## tungsten diffusion in the Mo lattice
DFT (r2SCAN) results
remark: this method missed its lab check
Qd, including any defect formation: 4.71 eV

## amorphous phase of In-Ga-Zn-O with 2:1:3 cation stoichiometry, O atom (bonded to 2 In, 1 Ga and 1 Zn; 2.81 Å from the defect) at interstitial H (charge -1; as a hydroxyl; nearest metals Zn at 2.4 Å, Ga at 2.4 Å, Zn at 2.4 Å, Zn at 2.7 Å and Ga at 3.1 Å)
HSE06 on r²SCAN geometries results
remark: such values missed their lab check; a learned potential made the glass; it may ionize in a larger cell; metals trap two of the electrons, and in HSE06 such forms are almost never as stable as charge +1
nuclear quadrupole coupling constant C_Q of ¹⁷O: 3.61 MHz

## alpha-quartz GeO2 (space group P3_121, No. 152), Si-Si pair (Si(Ge)–Si(Ge)), charge state 0, C1 symmetry
DFT (r2SCAN) results
mean Si–O bond length over 4 bonds for the other of the two Si atoms in the defect: 1.626 Å
⟨d(Si–O)⟩ over 4 O neighbors of one of the defect's two Si atoms: 1.626 Å
net integrated spin magnetization: 0 μB

## CH3OH(a) → CH3O(a) + H(a) on the Ru(0001) surface with a preadsorbed oxygen density of 11.8 atoms/nm², 1.02 nm² surface supercell
harmonic transition-state theory on RPBE//rev-vdW-DF2 results
log10(kf/s⁻¹) at 200 °C: 0.1
log10(kf/s⁻¹) at 300 °C: 2.3
log10(kf/s⁻¹) at 400 °C: 3.9
log10 of the reverse rate constant in s⁻¹ at 300 °C, per site at unit coverages: 7.0
log10(sr) at 300 °C, with sr the reactive sticking coefficient without blocking by the layer: -15.0

## monoclinic Ga2O3, Cr replacing Ga (Cr(Ga)), charge +3, on the Ga site with 4 O at 1.84 to 1.87 Å, atom: Ga with 4 O at 1.81 to 1.98 Å, 3.1 Å from the defect
PBEsol ΔSCF on r²SCAN geometries results
remark: such values missed their lab check, which had only other elements
Ga 2p core-level shift relative to the same site in the perfect crystal: 1.29 eV
Ga 2p core-level binding energy shift relative to the average over Ga sites in the perfect crystal: 1.35 eV

## bare Ir(111) surface, ordered monolayer of the thiol C11H24OS (R-SH → RS* + ½ H2, R = 11-hydroxyundecyl), areal density 3.93 nm⁻², 1-molecule supercell
rev-vdW-DF2 results
remark: this kind of calculation missed its lab check
monolayer thickness (top atom of the uncoated surface to top atom of the molecules, excluding H): 12.5 Å

## gaseous MoO(PH2)Cl3
ωB97X-D3(BJ) results
dipole moment μ: 0.86 D

## the aqueous equilibrium [MoO2(C2O4)(OH)(H2O)]⁻ + C2H2O4 ⇌ [MoO2(C2H2O4)(C2O4)(OH)]⁻ + H2O, ligand, in any protonation state: oxalate
ωB97M-V/SMD//B3LYP-D4 with 12 explicit outer waters plus a DLPNO-CCSD(T) correction found without them results
remark: not checked against measurements, and ωB97M-V/SMD's mean absolute error on binding constants is 2.5 log units
logarithmic equilibrium constant log K at 25 °C: -1.1